Computed values

| Crystal | System | Functional | Remark | Segregation energy from a substitutional site in bulk Mo (negative if bound) [eV] |
|---|---|---|---|---|
| Ta at the bcc-Mo Σ17 (530)[001] symmetric tilt grain boundary | on the most open Mo site of the GB, 1 solute/0.87 nm² | r2SCAN meta-GGA | this method missed its lab check | -0.10 |